Task: estimate the RPBE on rescaled r²SCAN geometries result for P at a vacancy trap on the Si sublattice of RhSi [Pnma] (6 Rh and 2 Si around the phosphorus atom) (remark: not checked against measurements; the lowest interstitial has a host atom off its site, which may take a high barrier to reach; in the undisturbed crystal it would dissolve less, bind to vacancies more strongly and perhaps move faster).
Answer: binding energy Eb between the vacancy and the P interstitial (zero-point vibrations omitted, positive if binding is favourable) 5.04 eV and P–vacancy binding energy (relative to interstitial P, positive for attraction, with r2SCAN ZPE correction) 5.04 eV

Task: estimate the r²SCAN+rVV10 result for a HfSSe (Se-Hf-S from the bottom) on ZrS₂ bilayer sliding from AbC AbC to AbC BcA stacking (stacking order: bottom → top, anions: uppercase, in-plane lattices: strained to match) (remark: not checked against measurements).
Answer: unit cell length a 3.682 Å, equi-biaxial in-plane strain ε∥ in ZrS₂ 0.14 %, in-plane strain of the HfSSe layer (Se-Hf-S from the bottom), biaxial -0.14 %, magnitude of the electrostatic potential step across a lone HfSSe layer on this lattice 0.052 V, change in the electrostatic potential jump, upper minus lower vacuum 16.8 mV and switchable 2D polarization (half the absolute change in out-of-plane dipole moment per unit area) 0.074 pC/m

Q: What does harmonic transition-state theory on RPBE//rev-vdW-DF2 give for the reaction Mo(CH2CHCH2)Cp(CO)2* → Mo(CH2CHCH)Cp(CO)2* + H* on Mo(110) precovered with 9.1 CO per nm² (1.75 nm² cell) (remark: any barrier to entering the layer is left out; may be too fast, as any rise to the separated fragments isn't counted)?
A: The decadic logarithm of the reactive sticking coefficient at 300 °C in the absence of blocking by the layer is -22.7.

Task: estimate the PBEsol ΔSCF on r²SCAN+rVV10 geometries result for a surface Al atom (bonded to 4 O, and to O of the adsorbate; 1.1 Å below the adsorbate-free surface's top heavy atom) beside intact adsorbed Hf(MeCp)2Me(OMe) on amorphous Al2O3 with 7.2 OH per nm² (coverage 0.45 per nm²) (remark: its lab check passed, but had no case like this; one small patch, and a learned potential made the glass; the surface is metastable, as it has a lower form; a bond of the surface opens).
Answer: Al 2p3/2 binding energy shift relative to the substrate peak 0.28 eV

Q: What does CCSD(T)//ωB97X-D3(BJ) give for MoCl₃I + HI → MoCl₂I₂ + HCl (gas-phase protonolysis) (remark: the same calculation in ωB97M-V missed its lab check on activation energies; part of the path wasn't followed, so the barrier may be higher; its basis overbinds saddles with such heavy atoms, so the barrier is probably too low)?
A: The Δ‡H at 298 K (triplet PES, referenced to separated reactants) is 37.1 kJ mol⁻¹.

Q: What does rev-vdW-DF2 give for a single C-for-S substitution in a freestanding 2H-MoS₂ monolayer strained in plane to εxx = εyy = +4% (remark: such values missed their lab check)?
A: The transition level ε(0/-) measured from the VBM is 1.12 eV, the transition level ε(0/-) measured down from the CBM is -0.22 eV and the (0/-1) charge transition level relative to the vacuum level is -4.82 eV.

Q: What does HSE06 + one-dimensional multiphonon theory give for a missing C atom (v_{C}) in 3C-SiC (spin-polarized, total moment 0 μB at charge state +2 and 1 μB at charge state +1) (remark: such values missed their lab check badly, and real capture can be far faster)?
A: The direct non-radiative multiphonon capture cross-section for holes at 300 K, defect initially in charge state +1 is 8.1e-22 cm², the direct non-radiative multiphonon capture cross-section for holes at 150 K, defect initially in charge state +1 is 3.5e-23 cm², the direct non-radiative multiphonon capture cross-section for holes at 450 K, defect initially in charge state +1 is 8.2e-21 cm², the direct multiphonon rate coefficient for hole capture at T = 300 K into the defect with initial charge q = +1 is 7.2e-15 cm³/s and the Ea(σp) near 300 K, q = +1 before capture is 0.14 eV.

Q: What does DFT (PBEsol) give for the band of the rock of SiH2 bonded to two Ge (one mode per cell) at the reacting site before the step SiH2* → Si* + H2(g) (bridging the two atoms of one dimer (Ge and Ge)) on Ge-topped Si(001)-2×1 surface, otherwise H-passivated (simulation cell of 2.4 nm²) (remark: not checked against measurements; rough, from few k-points)?
A: The absolute IR intensity A per cell (E ∥ surface, both directions summed) is 41 km/mol.

Task: estimate the optB88-vdW//rev-vdW-DF2 result for the splitting of surface-bound Al(CH₃)₂Cl into surface-bound Al(CH₃)₂ and Cl on the Al/Ir-terminated (110) face of IrAl already carrying 7.8 CH₃ adsorbates per square nanometer (A = 1.02 nm²) (remark: the same calculation in rev-vdW-DF2 missed its lab check on clean surfaces' barriers; the surface itself rearranges; the layer rearranges into a higher form than its reference, and a lower one may exist; it binds differently on the clean surface; the clean surface's value is doubtful).
Answer: ΔETS relative to the clean surface (gas-phase reference for both) 3.08 eV

Q: What does rev-vdW-DF2 give for the band of the scissor of CH2 bonded to two C (the lower in wavenumber of 2 such; one mode per cell) at the reacting site after the step Ru(EtCp)2 → C14H17Ru* + H* (Ru(EtCp)2 dissociates at a C-H bond of an ethyl's CH3) on Ir(111), with a quarter layer of O in fcc hollows (2×2) (1.0 nm² cell) (remark: not checked against measurements; the product may have lower forms)?
A: The infrared intensity per cell for polarization perpendicular to the surface is 0.0 km/mol.

Task: estimate the HSE06 hybrid DFT result for tin on the zinc site near the interface of a-Al₂O₃ on a-InGaZn₄O₇ (at a depth of 1.4 Å in amorphous InGaZn₄O₇ from interface 2, 4-fold coordinated by O) (remark: one site in one model; a metastable level; the glass itself may hold the carrier; this method missed its lab check; includes rebonding).
Answer: vertical charge transition level above the VBM of amorphous InGaZn₄O₇ (charge +1 → 0) 2.72 eV, relaxation energy after the vertical transition from charge +1 to 0 0.96 eV, vertical charge transition level above the VBM of amorphous InGaZn₄O₇ (charge 0 → +1) 0.61 eV, relaxation energy after the vertical transition from charge 0 to +1 1.16 eV and offset ΔQ of the potential energy minima in the configuration coordinate diagram, +1/0 3.8 amu^½ Å

Q: What does G0W0@ωB97X-D3(BJ)//ωB97X-D3(BJ) give for gaseous GeCl2(NH3) (name: amminedichlorogermanium)?
A: The binding energy of occupied level 7 counted down from the HOMO, degenerate levels counted once is 13.6 eV, the binding energy of occupied level 8 counted down from the HOMO, degenerate levels counted once is 17.1 eV and the binding energy of occupied level 9 counted down from the HOMO, degenerate levels counted once is 18.8 eV.